formula; symmetry; method; result
RbMgCd3Sb3; Pmm2; r²SCAN+rVV10 shifted to the HSE06 gap; "calculated offset of the absorption onset above the band gap 0.88 eV; photon energy at which the direct absorption coefficient reaches 10 μm⁻¹ 1.86 eV; optical absorption coefficient for vertical transitions at a wavelength of 589 nm 20 per μm; ideal solar conversion efficiency of a 0.5 micron thick PV cell without phonon-assisted absorption 8.6 %"
AgYSeS; No. 4; r²SCAN shifted to the HSE06 gap; "calculated offset of the absorption onset above the band gap 0.58 eV; photon energy at which the direct absorption coefficient reaches 10 μm⁻¹ 3.11 eV; optical absorption coefficient for vertical transitions at a wavelength of 589 nm 0.058 per μm; ideal solar conversion efficiency of a 0.5 micron thick PV cell without phonon-assisted absorption 9.5 %"
EuLi2GeS4; No. 121; r²SCAN shifted to the HSE06 gap; "calculated offset of the absorption onset above the band gap 0.10 eV; photon energy at which the direct absorption coefficient reaches 10 μm⁻¹ 3.01 eV; optical absorption coefficient for vertical transitions at a wavelength of 589 nm 0.00 per μm; ideal solar conversion efficiency of a 0.5 micron thick PV cell without phonon-assisted absorption 16.2 %"
silver cobalt palladium oxide (AgCoPdO4); No. 74; r²SCAN+U shifted to the HSE06 gap; "calculated offset of the absorption onset above the band gap 0.31 eV; photon energy at which the direct absorption coefficient reaches 10 μm⁻¹ 1.96 eV; optical absorption coefficient for vertical transitions at a wavelength of 589 nm 19 per μm; ideal solar conversion efficiency of a 0.5 micron thick PV cell without phonon-assisted absorption 21.7 %"
Ba3MnUS6; R-3c; r²SCAN+rVV10 shifted to the HSE06 gap; "calculated offset of the absorption onset above the band gap 0.31 eV; photon energy at which the direct absorption coefficient reaches 10 μm⁻¹ 2.61 eV; optical absorption coefficient for vertical transitions at a wavelength of 589 nm 0.00 per μm; ideal solar conversion efficiency of a 0.5 micron thick PV cell without phonon-assisted absorption 13.1 %"
lanthanum silver telluride (LaAg5Te4); No. 71; r²SCAN+rVV10 shifted to the HSE06 gap; "calculated offset of the absorption onset above the band gap 0.06 eV; photon energy at which the direct absorption coefficient reaches 10 μm⁻¹ 1.98 eV; optical absorption coefficient for vertical transitions at a wavelength of 589 nm 12 per μm; ideal solar conversion efficiency of a 0.5 micron thick PV cell without phonon-assisted absorption 19.7 %"
Ag3TeSe3Br; No. 160; r²SCAN+rVV10 shifted to the HSE06 gap; "calculated offset of the absorption onset above the band gap 0.32 eV; photon energy at which the direct absorption coefficient reaches 10 μm⁻¹ 2.29 eV; optical absorption coefficient for vertical transitions at a wavelength of 589 nm 2.6 per μm; ideal solar conversion efficiency of a 0.5 micron thick PV cell without phonon-assisted absorption 18.7 %"
bismuth manganese tin telluride (BiMnSn2Te5); No. 4; r²SCAN+rVV10 shifted to the HSE06 gap; "calculated offset of the absorption onset above the band gap 0.35 eV; photon energy at which the direct absorption coefficient reaches 10 μm⁻¹ 0.77 eV; optical absorption coefficient for vertical transitions at a wavelength of 589 nm 67 per μm; ideal solar conversion efficiency of a 0.5 micron thick PV cell without phonon-assisted absorption 0.2 %"
Sr4BiAsO; I4mm; r²SCAN shifted to the HSE06 gap + SOC; "calculated offset of the absorption onset above the band gap 0.11 eV; photon energy at which the direct absorption coefficient reaches 10 μm⁻¹ 2.28 eV; optical absorption coefficient for vertical transitions at a wavelength of 589 nm 8.5 per μm; ideal solar conversion efficiency of a 0.5 micron thick PV cell without phonon-assisted absorption 29.0 %"
K2Hg3Ge2Se8; Aea2; r²SCAN+rVV10 shifted to the HSE06 gap; "calculated offset of the absorption onset above the band gap 0.84 eV; photon energy at which the direct absorption coefficient reaches 10 μm⁻¹ 2.90 eV; optical absorption coefficient for vertical transitions at a wavelength of 589 nm 0.00 per μm; ideal solar conversion efficiency of a 0.5 micron thick PV cell without phonon-assisted absorption 8.4 %"
Ta4AlTe6Se2; No. 44; r²SCAN+rVV10 shifted to the HSE06 gap; "calculated offset of the absorption onset above the band gap 0.44 eV; photon energy at which the direct absorption coefficient reaches 10 μm⁻¹ 1.19 eV; optical absorption coefficient for vertical transitions at a wavelength of 589 nm 22 per μm; ideal solar conversion efficiency of a 0.5 micron thick PV cell without phonon-assisted absorption 16.4 %"
vanadium oxide (V9O22); No. 4; r²SCAN+U shifted to the HSE06 gap; "calculated offset of the absorption onset above the band gap 0.02 eV; photon energy at which the direct absorption coefficient reaches 10 μm⁻¹ 2.68 eV; optical absorption coefficient for vertical transitions at a wavelength of 589 nm 2.2 per μm; ideal solar conversion efficiency of a 0.5 micron thick PV cell without phonon-assisted absorption 20.1 %"
lithium barium cerium selenide (Li2Ba2CeSe5); No. 12; r²SCAN+rVV10 shifted to the HSE06 gap; "calculated offset of the absorption onset above the band gap 0.35 eV; photon energy at which the direct absorption coefficient reaches 10 μm⁻¹ 2.54 eV; optical absorption coefficient for vertical transitions at a wavelength of 589 nm 0.98 per μm; ideal solar conversion efficiency of a 0.5 micron thick PV cell without phonon-assisted absorption 17.0 %"
rubidium potassium platinum phosphide (RbKPtP2); No. 63; r²SCAN+rVV10 shifted to the HSE06 gap; "calculated offset of the absorption onset above the band gap 0.07 eV; photon energy at which the direct absorption coefficient reaches 10 μm⁻¹ 1.78 eV; ideal solar conversion efficiency of a 0.5 micron thick PV cell without phonon-assisted absorption 30.9 %"
Ca2Bi2O2Se3; C2/m; r²SCAN shifted to the HSE06 gap; "calculated offset of the absorption onset above the band gap 0.40 eV; photon energy at which the direct absorption coefficient reaches 10 μm⁻¹ 2.33 eV; optical absorption coefficient for vertical transitions at a wavelength of 589 nm 3.8 per μm; ideal solar conversion efficiency of a 0.5 micron thick PV cell without phonon-assisted absorption 20.0 %"
copper scandium sulfide (CuScS2); No. 156; r²SCAN shifted to the HSE06 gap; "calculated offset of the absorption onset above the band gap 0.79 eV; photon energy at which the direct absorption coefficient reaches 10 μm⁻¹ 2.77 eV; optical absorption coefficient for vertical transitions at a wavelength of 589 nm 0.00 per μm; ideal solar conversion efficiency of a 0.5 micron thick PV cell without phonon-assisted absorption 5.9 %"